{"compound": "a shorted capacitor of tetragonal (P4mm) PbTiO3 (001) between Pt(001) electrodes", "system": "17 cation planes thick, ending in TiO2, fcc Pt strained to fit the film, abrupt single-domain model, with Hf in place of all the outermost cations at its top interface", "method": "PBEsol with a finer k-mesh on r²SCAN+rVV10 geometries", "remark": "not checked against measurements", "energy difference between polarization states (up minus down) [J/m²]": -0.92}
{"compound": "tetragonal (P4mm) PbTiO3(001) sandwiched between RuO2-terminated SrRuO3(001) electrodes under short-circuit conditions", "system": "17 cation planes thick, ending in PbO, cubic perovskite SrRuO3 strained to fit the film, abrupt single-domain model, with Ba in place of all the outermost cations at its top interface", "method": "r²SCAN+rVV10", "remark": "not checked against measurements", "energy difference between polarization states (up minus down) [J/m²]": -0.03}
{"compound": "MFM capacitor at V = 0 (film: Pca21 Hf0.5Zr0.5O2 (001), both electrodes: W (110))", "system": "8 cation planes thick, ordered alloy, bcc W strained to fit the film, abrupt single-domain model, polarization counted from cubic fluorite, with La in place of all the outermost cations and 1/2 O removed for each outermost cation at its top interface", "method": "PBEsol with a finer k-mesh on r²SCAN+rVV10 geometries", "remark": "not checked against measurements", "energy difference between polarization states (up minus down) [J/m²]": -0.30}
{"compound": "MFM capacitor at V = 0 (film: Pca21 Hf0.5Zr0.5O2 (001), both electrodes: Mo (110))", "system": "8 cation layers thick, ordered alloy, bcc Mo strained to match the film, abrupt single-domain model, polarization referenced to cubic fluorite, 1/6 O added per outermost cation at the top interface", "method": "PBEsol with a finer k-mesh on r²SCAN+rVV10 geometries", "remark": "not checked against measurements", "energy difference between polarization states (up minus down) [J/m²]": -0.05}